At the RPBE//r2SCAN+rVV10 level, the ligand transfer F* + HCl → Cl* + HF, which hands Cl to a top In atom (originally bonded to 6 F) on InF$_{3}$(01-12) (1.17 nm² supercell) (remark: not checked against measurements) shows a lowest bound-state energy found, referenced to the separated reactants of -0.91 eV and a reaction energy from the most strongly bound state found to the separated products of 0.70 eV.
According to RPBE//r2SCAN+rVV10, the ligand transfer F* + AlCl(CH3)2 → Cl* + AlF(CH3)2, which hands Cl to a top Ga atom (originally bonded to 5 F) on fivefold site on the (01-12) surface of GaF$_{3}$ (2.01 nm² supercell) (remark: not checked against measurements) has a lowest bound-state energy found, referenced to the separated reactants of -1.70 eV.
At the r2SCAN+rVV10 level, the ligand transfer F* + HI → I* + HF, which hands I to a top Hf atom (originally bonded to 5 F and 1 O) on amorphous HfO2 with 6.7 F per nm² (1.19 nm² cell) (remark: not checked against measurements; one patch of a glass that a learned potential made; the surface is metastable, as it has a lower form) shows a lowest bound-state energy found, referenced to the separated reactants of -0.74 eV and a reaction energy from the most strongly bound state found to the separated products of 1.03 eV.
At the ωB97M-V//r2SCAN+rVV10 level, the ligand transfer F* + NbCl5 → Cl* + NbFCl4, which hands Cl to the added Al atom (originally bonded to 5 F) on α-AlF$_{3}$(01-12) with a single AlF$_{3}$ ad-unit (1.92 nm² supercell) (remark: not checked against measurements) shows a lowest bound-state energy found, referenced to the separated reactants of -1.95 eV and a reaction energy from the most strongly bound state found to the separated products of 1.95 eV.